Computed values

Calculations on neutral interstitial O in LaScNb$_{2}$O$_{8}$ (No. 82) (24-atom host supercell) with DFT-PBE yield a total magnetization of the cell of 2 μB and a largest local spin magnetic moment μ$_{spin}$ of 0.677 μB.
With DFT-PBEsol, we obtain for a neutral Zn-site vacancy (site 3 of 4) in MgZn$_{4}$S$_{4}$Se (No. 160) (30-atom host supercell) (remark: doubtful: the moment doesn't fit the electron count, so bands are partly filled on this k-mesh) a total magnetization of the cell of 0.535 μB and a largest local spin magnetic moment μ$_{spin}$ of 0.111 μB.
Calculations on a neutral N-site vacancy in Ge$_{3}$N$_{4}$ (No. 220) (28-atom host supercell) with DFT-PBEsol (remark: doubtful) yield a total magnetization of the cell of 0.925 μB.
With DFT-PBE, we obtain for a neutral Cd antisite on the In site in CdInAlO$_{4}$ (No. 74) (28-atom host supercell) a total magnetization of the cell of 0.998 μB and a largest local spin magnetic moment μ$_{spin}$ of 0.140 μB.
Calculations on Al substituting for Pb (site 2 of 2) in Pb2SnI6 (P3m1) (1 in 8) with vdW-DF-C09 (remark: doubtful) yield a total magnetization of the cell of 0.999 μB and a largest local spin magnetic moment μ$_{spin}$ of 0.434 μB.
Calculations on Al incorporated on the Si sublattice in Mg$_{2}$GeSiO$_{6}$ (No. 146) (sublattice concentration 1/4) with DFT (LDA) (remark: doubtful: the moment doesn't fit the electron count, so bands are partly filled on this k-mesh) yield a total magnetization of the cell of 0.720 μB and a largest local spin magnetic moment μ$_{spin}$ of 0.045 μB.
With DFT-PBEsol, we obtain for a neutral In-site vacancy in Y$_{2}$ScInN$_{4}$ (No. 160) (32-atom host supercell) (remark: doubtful: the moment doesn't fit the electron count, so bands are partly filled on this k-mesh) a total magnetization of the cell of 0.604 μB and a largest local spin magnetic moment μ$_{spin}$ of 0.083 μB.
With DFT-PBEsol, we obtain for a neutral As antisite on the In site in ordered In$_{0.5}$Ga$_{0.5}$As (No. 156) (36-atom host supercell) (remark: doubtful) a total magnetization of the cell of 0.246 μB and a largest local spin magnetic moment μ$_{spin}$ of 0.029 μB.